- initially bare InP(110), after adsorbing 24.5 O per nm², removal of one surface atom as In(g), 1.47 nm² cell: r2SCAN+rVV10 (remark: not checked against measurements; a rebuilt layer, which a real surface needn't reach; an upper bound) removal energy (at the easiest site found, with any ligands taken from the surface) 5.93 eV
- N-covered W(110) at a coverage of 10.6 N atoms/nm², starting from the clean surface, removal of one surface atom as W(g), cell area 0.85 nm²: r2SCAN+rVV10 (remark: not checked against measurements; a rebuilt layer, which a real surface needn't reach; an upper bound) removal energy (at the easiest site found, with any ligands taken from the surface) 9.17 eV
- Cl-covered Rh(100) at a coverage of 10.5 Cl atoms/nm², starting from the clean surface, removal of one surface atom as RhCl3(g), cell area 1.15 nm²: r2SCAN+rVV10 (remark: not checked against measurements; an upper bound; its electronic state is in doubt; r2SCAN+rVV10's magnetism here may be an artefact) removal energy (at the easiest site found, with any ligands taken from the surface) 4.06 eV
- F-saturated Si(111) (one F bonded to each top Si atom) after 5.2 F per nm² has been adsorbed, removal of one surface atom as SiF3(g), cell area 1.15 nm²: rev-vdW-DF2//r2SCAN+rVV10 (remark: not checked against measurements; a rebuilt layer, which a real surface needn't reach; an upper bound) removal energy (at the easiest site found, with any ligands taken from the surface) 3.10 eV